Calculated properties

Formula	System	Theory	Remark	Segregation energy at the most stable site, relative to a substitutional site in bulk Mo (negative = favorable segregation) [eV]
Ge at the Σ19 (116)[1-10] STGB in bcc Mo	one solute atom per 0.61 nm²	PBEsol	the same calculation in r2SCAN missed its lab check	-1.32